Simulation summary

| crystal | symmetry | case | theory | spin polarisation near the Fermi level [%] |
|---|---|---|---|---|
| cubic intermetallic BaMnAl3 | #221 | neutral missing Al atom, cell size N_atoms = 40 | DFT-HSE06 | 4.99 |